Calculated properties

Q: What does transition-state theory on HSE06-D3(BJ)//r2SCAN+rVV10 give for the reaction SiH4(g) → SiH3* + H* (dissociative adsorption; SiH3 goes to the Ge atom and H to the Si atom) at two neighbouring rebonded atoms at a step's foot (bare Si and bare Ge) on Si(001)-(2×1):H surface with SB steps of the rebonded type, bare only at the reaction site (in-plane supercell area 4.73 nm²) (remark: r2SCAN+rVV10 missed its lab check on barriers)?
A: The log10 of the rate constant of crossing the barrier in s⁻¹ (from the adsorbed state, 1000 °C) is 11.6.

Q: What does transition-state theory on r2SCAN+rVV10 give for the reaction SiH2Cl2(g) → SiH2Cl* + Cl* (dissociative adsorption) at the two atoms of one dimer (bare Si and bare Si) on otherwise bromine-covered silicon (001)-(2×1) surface (in-plane supercell area 2.36 nm²) (remark: this method missed its lab check on barriers)?
A: The log10 of the rate constant of crossing the barrier in s⁻¹ (from the adsorbed state, 800 °C) is 11.8 and the log10 of the rate constant of crossing the barrier in s⁻¹ (from the adsorbed state, 1000 °C) is 11.9.

Task: estimate the transition-state theory on HSE06-D3(BJ)//r2SCAN+rVV10 result for the reaction Cl* + H* → HCl(g) (recombinative desorption) at the two atoms of one dimer (Ge-Cl and Ge-H) on otherwise Cl-covered Ge(001)-2×1 (2.56 nm² cell) (remark: r2SCAN+rVV10 missed its lab check on barriers; the products lie above the transition state).
Answer: log10 of the rate constant of crossing the barrier in s⁻¹ (300 °C) -0.5, log10 of the rate constant of crossing the barrier in s⁻¹ (400 °C) 1.5 and log10 of the rate constant of crossing the barrier in s⁻¹ (500 °C) 3.0

Q: What does transition-state theory on ωB97M-V//r2SCAN+rVV10 give for the reaction O-Hf(OMe)3* → O-HfH(OMe)2* + H2C=O (β-hydride elimination; following O-H* + Hf(OMe)4 → O-Hf(OMe)3* + MeOH; the grafted Hf is bonded to one O and one OH of the surface) on low-cristobalite SiO2(101) with 4.9 single silanol groups per square nanometre (in-plane supercell area 1.63 nm²) (remark: not checked against measurements; the products lie above the transition state; the saddle may be that of another motion)?
A: The log10 of the rate constant of crossing the barrier in s⁻¹ (100 °C) is -17.6, the log10 of the rate constant of crossing the barrier in s⁻¹ (200 °C) is -11.2, the log10 of the rate constant of crossing the barrier in s⁻¹ (300 °C) is -7.0 and the log10 of the rate constant of crossing the barrier in s⁻¹ (400 °C) is -4.0.

Task: estimate the transition-state theory on HSE06-D3(BJ)//r2SCAN+rVV10 result for the etch step (*N)3SiF + HF(g) + NH3(g) → (*N)2SiF2 + *NH + NH3(g) (HF breaking the Si-N back bond, with NH3 as the proton's relay) on a-Si3N4 surface model with 4.3 NH2 sites and 4.3 NH sites per nm² (Si center, neighbors before reaction F (1.61 Å), N (1.74 Å), N (1.74 Å) and N (1.75 Å), scission of the 1.74 Å bond, 1.16 nm² cell) (remark: r2SCAN+rVV10 missed its lab check on barriers; a higher saddle may lie on the way; its edge-sharing tetrahedra may be unusually reactive; one patch of a glass that a learned potential made; one site of one small amorphous model; the surface is metastable, as it has a lower form).
Answer: log10 of the rate constant of crossing the barrier in s⁻¹ (from the adsorbed state, 25 °C) -26.6, log10 of the rate constant of crossing the barrier in s⁻¹ (from the adsorbed state, 250 °C) -10.0 and log10 of the rate constant of crossing the barrier in s⁻¹ (from the adsorbed state, 600 °C) -1.2

Q: What does transition-state theory on r2SCAN+rVV10 give for the reaction O-SiMe3* + ZnEt2 → O-ZnEt* + SiMe3Et (inhibitor's displacement; following O-H* + SiMe3(NMe2) → O-SiMe3* + HNMe2; the grafted Si is bonded to one O of the surface) on hydroxylated α-Al2O3(0001) with 15.3 bridging OH/nm² (in-plane supercell area 1.37 nm²) (remark: not checked against measurements; a lower path may exist)?
A: The log10 of the rate constant of crossing the barrier in s⁻¹ (from the adsorbed state, 100 °C) is -34.0, the log10 of the rate constant of crossing the barrier in s⁻¹ (from the adsorbed state, 200 °C) is -24.1, the log10 of the rate constant of crossing the barrier in s⁻¹ (from the adsorbed state, 300 °C) is -17.6 and the log10 of the rate constant of crossing the barrier in s⁻¹ (from the adsorbed state, 400 °C) is -13.0.